First-principles data

compound, symmetry, system, theory, remark, result
β-Si3N4(0001) with 6.0 NH2/nm² and 6.0 NH/nm², -, "band of the antisymmetric N-H stretch of weakly hydrogen-bonded NH2 bonded to Si (one mode per cell) at the reacting site after the step Ru(chd)(CO)3 → Ru(chd)(CO)2* + CO (chd = 1,3-cyclohexadiene), A_cell = 1.5 nm²", r2SCAN+rVV10, such values missed their lab check in r2SCAN+rVV10; the product may have lower forms, harmonic wavenumber 3620 cm-1; harmonic wavenumber with D in place of H 2669 cm-1
pristine (110) facet of Ta, -, "ordered monolayer of the amine C18H39N (R-NH2 → RNH2*, R = octadecyl), packing density 3.72 molecules/nm², 2 per supercell", rev-vdW-DF2, not checked against measurements, "reaction energy per molecule (from the uncoated surface and the gas, negative if favourable) -2.53 eV; reaction energy per area (from the uncoated surface and the gas, negative if favourable) -9.4 eV/nm²; work function of the uncoated surface 5.05 eV"
bulkward diffusion of H at Co(0001) (ferromagnetic), -, "H overlayer of areal density 10.5 nm⁻² (5 atoms per cell), most weakly held atom penetrating from its optimal site no more than 2.15 Å beneath the surface to its optimal site 2.15 to 4.3 Å beneath it, remainder left adsorbed", RPBE on rescaled rev-vdW-DF2 geometries, not checked against measurements, overall barrier (without zero-point energy) 0.59 eV
the reaction Ti(CH3)Cl3* + AlI2* → Ti(CH3)Cl2* + AlClI2* on Al-terminated Al3Ti(110), -, -, r2SCAN+rVV10//rev-vdW-DF2, this method puts whole depositions too far uphill; may include the slab's own magnetism, reaction energy (each species adsorbed separately) 0.18 eV
MgZn7Se8, No. 216, "palladium atom occupying a zinc lattice site (Pd_Zn), ordered compound, not a random alloy, Wyckoff site 4b, 4 × Se at d_avg = 2.47 Å", DD-RSH-CAM, -, "distance from the Pd atom to its nearest neighbour, Se (charge +1) 2.48 Å; displacement of the Pd atom from the lattice site (charge +1) 0.04 Å; distance from the Pd atom to its nearest neighbour, Se (charge 0) 2.48 Å; displacement of the Pd atom from the lattice site (charge 0) 0.10 Å; distance from the Pd atom to its nearest neighbour, Se (charge -1) 2.51 Å; displacement of the Pd atom from the lattice site (charge -1) 0.04 Å"
gas-phase silylation reaction CoCl2 + SiH2Cl2 → Co(SiHCl2)Cl + HCl, -, -, transition-state theory with Eckart tunneling on PW6B95-D3(BJ)//ωB97X-D3(BJ), not checked against measurements, "log10 of the rate constant in cm³ molecule⁻¹ s⁻¹ (100 °C, high-pressure limit) -30.8; log10 of the rate constant in cm³ molecule⁻¹ s⁻¹ (200 °C, high-pressure limit) -27.0; log10 of the rate constant in cm³ molecule⁻¹ s⁻¹ (300 °C, high-pressure limit) -24.5; log10 of the rate constant in cm³ molecule⁻¹ s⁻¹ (400 °C, high-pressure limit) -22.7"
AlN(10-10) with each topmost Al capped by one OH and each topmost N by one H, -, "etch step *Al + *NH + HCl(g) + H2O(g) → *Al-Cl + *NH-H + H2O(g) (HCl splitting its H-Cl bond over Al and NH, with H2O as the proton's relay), 0.93 nm² slab model", r2SCAN+rVV10, "not checked against measurements; a better way to the gas may need less; a higher saddle may lie on the way; a lower path may exist; the saddle covers only a later part of the step; the surface is metastable, as it has a lower form", "overall barrier (largest rise from any state to a later one, desorption included) 2.68 eV"
one Cl atom replacing one O atom in amorphous Ga-Zn oxide (Ga:Zn atomic ratio 1:1), -, site-averaged, HISS + transition-state theory with r2SCAN prefactors, a learned potential made the glass; not checked against measurements; a lower hop is often missed; one hop doesn't show how mobile it is, "log10 of the lowest-barrier hop's rate per second (charge +1, Cl moves to another place, at 100 °C) -9.4; log10 of the lowest-barrier hop's rate per second (charge +1, Cl moves to another place, at 250 °C) -2.9; log10 of the lowest-barrier hop's rate per second (charge +1, Cl moves to another place, at 400 °C) 0.7"